{"formula": "Fe1 Nb2 S6", "sg": "#8", "case": "Cm order with 56% unlike pairs", "xc": "r²SCAN+D3(BJ)", "DOS near E_F (about ±0.4 eV) [states/eV per atom]": 0.208, "spin polarization near the Fermi level [%]": -19.97, "largest local spin magnetic moment μ_spin [μB]": 1.233, "total energy minus that of the Cm configuration in which 67% of pairs are unlike [meV/atom]": 26.18}